Simulation summary

Compound  Space group  System  Theory  Remark  Energy of the overall reaction per atom removed [eV]
BaF2 (111)  -  reaction Ba* + 2 F* + 2 SiCl4(g) → Ba vacancy + BaCl2(g) + 2 SiFCl3(g) at a top Ba atom (originally bonded to 7 F), cell area 1.48 nm²  r2SCAN+rVV10  this method missed its lab check on which materials etch  4.42
HfF4 (100)  -  reaction Hf* + 4 F* + 2 N2H4(g) → Hf vacancy + HfF4(N2H4)2(g) at a top Hf atom (originally bonded to 6 F), cell area 1.52 nm²  r2SCAN+rVV10  not checked against measurements  1.28
fivefold-coordinated site on GaF3(01-12)  -  reaction Ga* + 3 F* + SiBr4(g) → Ga vacancy + GaF2Br(g) + SiFBr3(g) at a top Ga atom (originally bonded to 5 F), cell area 2.01 nm²  rev-vdW-DF2//r2SCAN+rVV10  r2SCAN+rVV10 missed its lab check on which materials etch  2.70
bulk MgF2 crystal  P42/mnm  etch reaction MgF2(s) + Htfac(g) → MgF(tfac)(g) + HF(g) (tfac = trifluoroacetylacetonate)  rev-vdW-DF2//r2SCAN+rVV10  only r2SCAN+rVV10 has a lab check's verdict  3.09
PbF2(111) in the β phase  -  reaction Pb* + 2 F* + HNMe2(g) → Pb vacancy + PbF(NMe2)(g) + HF(g) at a top Pb atom (originally bonded to 7 F), cell area 1.35 nm²  HSE06-D3(BJ)//r2SCAN+rVV10  r2SCAN+rVV10 missed its lab check on which materials etch; may include a rearrangement of the surface; the vacancy's form may be peculiar to r2SCAN+rVV10  3.86
bulk SrF2  Fm-3m  etch reaction SrF2(s) + 2 HI(g) → SrI2(g) + 2 HF(g)  rev-vdW-DF2//r2SCAN+rVV10  only r2SCAN+rVV10 has a lab check's verdict  3.72
fluorinated (110) surface of rutile SnO2 bearing 9.3 F atoms per nm²  -  reaction Sn* + 4 F* + 3 C2H6(g) → Sn vacancy + SnF(C2H5)3(g) + 3 HF(g) at a top Sn atom (originally bonded to 5 O and 1 F), cell area 1.29 nm²  HSE06-D3(BJ)//r2SCAN+rVV10  r2SCAN+rVV10 missed its lab check on which materials etch; sensitive to the slab's thickness  7.53
fluorinated monoclinic ZrO2(-111), with 18.0 F per nm²  -  reaction Zr* + 4 F* + Ga(NMe2)3(g) → Zr vacancy + ZrF3(NMe2)(g) + GaF(NMe2)2(g) at a top Zr atom (originally bonded to 6 F; already out on the surface, 6.4 Å from its lattice site), in a rebuilt form of the surface, 1.33 nm² cell  rev-vdW-DF2//r2SCAN+rVV10  r2SCAN+rVV10 missed its lab check on which materials etch; the surface has many rebuilt forms, and lower ones may exist; the surface is metastable, as it has a lower form  2.40
α-AlF3(11-20)  -  reaction Al* + 3 F* + 2 Ga(NMe2)3(g) → Al vacancy + AlF(NMe2)2(g) + 2 GaF(NMe2)2(g) at a top Al atom (originally bonded to 5 F), 1.39 nm² cell  HSE06-D3(BJ)//r2SCAN+rVV10  r2SCAN+rVV10 missed its lab check on which materials etch  4.42
fivefold-coordinated site on CrF3(01-12)  -  reaction Cr* + 3 F* + Al(CH3)3(g) → Cr vacancy + CrF2(CH3)(g) + AlF(CH3)2(g) at a top Cr atom (originally bonded to 5 F), cell area 1.27 nm²  rev-vdW-DF2//r2SCAN+rVV10  r2SCAN+rVV10 missed its lab check on which materials etch; includes a rearrangement of the surface; its electronic state is in doubt  4.19
CoF2 (110)  -  reaction Co* + 2 F* + 2 CH4(g) → Co vacancy + Co(CH3)2(g) + 2 HF(g) at a top Co atom (originally bonded to 5 F), cell area 1.25 nm²  HSE06-D3(BJ)//r2SCAN+rVV10  r2SCAN+rVV10 missed its lab check on which materials etch  7.07
fivefold-coordinated site on ScF3(100)  -  reaction Sc* + 3 F* + 2 CH3CN(g) → Sc vacancy + ScF3(CH3CN)2(g) at a top Sc atom (originally bonded to 5 F), cell area 1.62 nm²  RPBE//r2SCAN+rVV10  not checked against measurements; includes a rearrangement of the surface; the vacancy's form may be peculiar to r2SCAN+rVV10  3.22
bulk CuO  P21/c  etch reaction CuO(s) + 2 HCl(g) + PMe3(g) → CuCl2(PMe3)(g) + H2O(g)  r2SCAN+rVV10  r2SCAN+rVV10 distorts this crystal's cell  -1.31
solid Fe  Im-3m  etch reaction Fe(s) + CH3COOH(g) → Fe(CH3COO)(g) + 0.5 H2(g)  RPBE//r2SCAN+rVV10  only r2SCAN+rVV10 has a lab check's verdict  3.28
amorphous HfOF2 (a-HfOF2)  -  reaction Hf* + 4 F* + 2 PMe3(g) → Hf vacancy + HfF4(PMe3)2(g) at a top Hf atom (originally bonded to 6 F), cell area 1.39 nm²  ωB97M-V//r2SCAN+rVV10  not checked against measurements; one site of one small amorphous model  1.37
β-ZrF4(100) with one added ZrF4 unit  -  reaction Zr* + 4 F* + 2 H2O(g) → ZrF2(OH)2(g) + 2 HF(g) at the added Zr atom (originally bonded to 6 F), cell area 1.54 nm²  r2SCAN+rVV10  this method missed its lab check on which materials etch  3.13
bulk FeF3 crystal  R-3c  etch reaction FeF3(s) + 3 Hacac(g) → Fe(acac)3(g) + 3 HF(g)  ωB97M-V//r2SCAN+rVV10  only r2SCAN+rVV10 has a lab check's verdict; another spin state is close in energy  1.53
YF3(010)  -  reaction Y* + 3 F* + HBr(g) → Y vacancy + YF2Br(g) + HF(g) at a top Y atom (originally bonded to 8 F), 1.66 nm² cell  r2SCAN+rVV10  this method missed its lab check on which materials etch  6.50
bulk SnF4 crystal  I4/mmm  etch reaction SnF4(s) + Hacnac(g) → SnF3(acnac)(g) + HF(g) (acnac = 4-iminopent-2-en-2-olate)  RPBE//r2SCAN+rVV10  only r2SCAN+rVV10 has a lab check's verdict  -0.01
fluorinated anatase TiO2(101), with 10.3 F per nm²  -  reaction Ti* + 4 F* + 2 Ga(NMe2)3(g) → Ti vacancy + TiF2(NMe2)2(g) + 2 GaF(NMe2)2(g) at a top Ti atom (originally bonded to 4 O and 2 F), cell area 1.16 nm²  HSE06-D3(BJ)//r2SCAN+rVV10  r2SCAN+rVV10 missed its lab check on which materials etch  3.91
bulk MgO crystal  Fm-3m  etch reaction MgO(s) + 2 HCl(g) + PEt3(g) → MgCl2(PEt3)(g) + H2O(g)  rev-vdW-DF2//r2SCAN+rVV10  only r2SCAN+rVV10 has a lab check's verdict  0.13
CaF2 (111)  -  reaction Ca* + 2 F* + HI(g) → Ca vacancy + CaFI(g) + HF(g) at a top Ca atom (originally bonded to 7 F), cell area 1.52 nm²  ωB97M-V//r2SCAN+rVV10  r2SCAN+rVV10 missed its lab check on which materials etch  6.22
CoCl2(10-14) with one added CoCl2 unit  -  reaction Co* + 2 Cl* + 2 Hacac(g) → Co(acac)2(g) + 2 HCl(g) at the added Co atom (originally bonded to 4 Cl), 1.49 nm² cell  HSE06-D3(BJ)//r2SCAN+rVV10  r2SCAN+rVV10 missed its lab check on which materials etch; another spin state is close in energy  0.97
unmodified β-Ga2O3(010) surface  -  reaction Ga* + 3 HCl(g) + CH3CN(g) → Ga vacancy holding 3 H + GaCl3(CH3CN)(g) at a top Ga atom (originally bonded to 3 O), cell area 1.37 nm²  RPBE//r2SCAN+rVV10  not checked against measurements; the surface is metastable, as it has a lower form  -4.54
bare α-Al2O3(0001)  -  reaction Al* + 3 HCl(g) + CH3CN(g) → Al vacancy holding 3 H + AlCl3(CH3CN)(g) at a top Al atom (originally bonded to 3 O), 1.37 nm² cell  r2SCAN+rVV10  not checked against measurements  -2.70
fluorinated bixbyite In2O3(111), with 3.4 F per nm²  -  reaction In* + 3 F* + 2 Si(CH3)3(OCH3)(g) → In vacancy + InF(OCH3)2(g) + 2 SiF(CH3)3(g) at a top In atom (originally bonded to 3 O and 3 F), 1.78 nm² cell  RPBE//r2SCAN+rVV10  r2SCAN+rVV10 missed its lab check on which materials etch  3.34
bulk MgCl2 crystal  R-3m  etch reaction MgCl2(s) + dmpe(g) → MgCl2(dmpe)(g) (dmpe = 1,2-bis(dimethylphosphino)ethane)  ωB97M-V//r2SCAN+rVV10  only r2SCAN+rVV10 has a lab check's verdict  0.95
LiF (100)  -  reaction Li* + F* + PEt3(g) → Li vacancy + LiF(PEt3)(g) at a top Li atom (originally bonded to 5 F), cell area 1.18 nm²  r2SCAN+rVV10  not checked against measurements  3.39
LaCl3 (10-10)  -  reaction La* + 3 Cl* + 2 H(Me2amd)(g) → La vacancy + LaCl(Me2amd)2(g) + 2 HCl(g) (Me2amd = N,N'-dimethylacetamidinate) at a top La atom (originally bonded to 8 Cl), cell area 1.96 nm²  rev-vdW-DF2//r2SCAN+rVV10  r2SCAN+rVV10 missed its lab check on which materials etch  5.18
CuCl (110)  -  reaction Cu* + Cl* + en(g) → Cu vacancy + CuCl(en)(g) (en = ethylenediamine) at a top Cu atom (originally bonded to 3 Cl), cell area 1.60 nm²  ωB97M-V//r2SCAN+rVV10  not checked against measurements; the whole slab distorted, so it may not be the real surface  0.82
ZnF2 (110)  -  reaction Zn* + 2 F* + 2 PMe3(g) → Zn vacancy + ZnF2(PMe3)2(g) at a top Zn atom (originally bonded to 5 F), cell area 1.65 nm²  RPBE//r2SCAN+rVV10  not checked against measurements  0.63
NiF2 (110)  -  reaction Ni* + 2 F* + HI(g) → Ni vacancy + NiFI(g) + HF(g) at a top Ni atom (originally bonded to 5 F), cell area 1.20 nm²  rev-vdW-DF2//r2SCAN+rVV10  r2SCAN+rVV10 missed its lab check on which materials etch  3.27